Computed values

According to DFT-PBEsol, Mn3PtPdNi7 (Pmmm) (at 3 GPa) has an electronic DOS in a window of about ±0.4 eV centered on the Fermi energy of 1.089 states/eV per atom, an electron spin polarization in an energy window around EF of 7.63 % and a largest atomic spin magnetic moment of 3.176 μ_B.
According to DFT-r2SCAN, Au7AgCuSn3 (Imm2) (-2.4% uniaxial strain along [010]) has an electronic DOS in a window of about ±0.4 eV centered on the Fermi energy of 0.306 states/eV per atom, an E_strained − E_unstrained of 1.363 meV/atom and a σ (uniaxial, tension positive) of -0.912 GPa.
According to r2SCAN+SOC, Ti8MnWCo2 (C2/m) has an electronic DOS in a window of about ±0.4 eV centered on the Fermi energy of 1.204 states/eV per atom.
According to r2SCAN-L, CrWN2 (R3m) (all spins aligned parallel) has an electronic DOS in a window of about ±0.4 eV centered on the Fermi energy of 0.420 states/eV per atom, an electron spin polarization in an energy window around EF of -25.32 % and a largest atomic spin magnetic moment of 2.278 μ_B.
At the LAK level, WTi2IrO8 (Cmm2) shows an electronic DOS in a window of about ±0.4 eV centered on the Fermi energy of 0.210 states/eV per atom.
According to DFT-r2SCAN, Hf2SiNi4Ge4 (Immm) has an electronic DOS in a window of about ±0.4 eV centered on the Fermi energy of 0.428 states/eV per atom.
According to optB88-vdW, HfZrTi2Si8 (Pm) (+1.6% biaxial strain in the (100) plane, other dimensions held) has an electronic DOS in a window of about ±0.4 eV centered on the Fermi energy of 0.306 states/eV per atom.
At the LAK level, BaPbTiNbO6 (I4/mmm) (pressurized to 4.5 GPa) shows an electronic DOS in a window of about ±0.4 eV centered on the Fermi energy of 0.236 states/eV per atom.